compound  system  functional  remark  quadrupole coupling C_Q of ¹⁷O [MHz]  field-gradient asymmetry η
a-InGaZnO₄ (cooling rate 270 K/ps)  O atom (bonded to 2 Ga and 1 Zn; 2.21 Å from the defect) at interstitial H (charge +1; as a hydroxyl; nearest metals Zn at 2.5 Å, Zn at 2.5 Å, In at 2.7 Å, Ga at 3.0 Å and Ga at 3.0 Å)  DFT-r2SCAN  such values missed their lab check; a learned potential made the glass  -3.88  0.79